Simulation summary

## tetragonal Mn4NbTaHf2 (P4/mmm, tetragonal), (1+1) SL
PBEsol+SOC results
theoretical band gap: 0.00 eV

## tetragonal AgCs2F5 (P4/mmm, tetragonal)
r²SCAN results
theoretical band gap: 0.00 eV

## tetragonal CaSrNa2Sb2 (P-4m2, tetragonal), (2+2) SL
HSE results
theoretical band gap: 2.19 eV

## SnGeTe2, 2D sheet
HSE results
theoretical band gap: 0.73 eV

## monoclinic SnZrS2Se2 (Cm, monoclinic)
HISS+SOC results
remark: doubtful
theoretical band gap: 0.57 eV

## Ga2AlInO4 (R-3m), 1 + 1 superlattice
mBEEF results
theoretical band gap: 0.00 eV

## orthorhombic Sn2Pd3Ni3 (Pmm2, orthorhombic), (1+1) SL
r²SCAN results
theoretical band gap: 0.00 eV

## NiAs-type BaO (P63/mmc, hexagonal)
B1WC results
theoretical band gap: 3.73 eV
experiment: BaO (rocksalt, Fm-3m): band gap = 4.0 eV

## orthorhombic CaSrRb2AsP (Pmm2, orthorhombic), (1+1) SL
HSE results
theoretical band gap: 1.81 eV

## TaNbAu8Ag2 (P4/mmm), 1 + 1 superlattice
HSE results
theoretical band gap: 0.00 eV

## WIr2Pt2 (P4/n), 2 + 2 superlattice
GGA-PBEsol results
theoretical band gap: 0.00 eV

## tetragonal BaSe2Te (P-421m, tetragonal)
WC results
theoretical band gap: 1.00 eV